r2SCAN meta-GGA run on CaPtGa [Pnma] finished: transmittance of daylight through a film 10 nm thick = 33 %
r2SCAN meta-GGA run on calcium copper germanide (CaCu2Ge2) [I4/mmm] finished: transmittance of daylight through a film 10 nm thick = 42 %, contrast of the reflectance between polarisations at 555 nm = 22 points, ratio of the second-greatest to the greatest of the three principal plasma energies = 0.79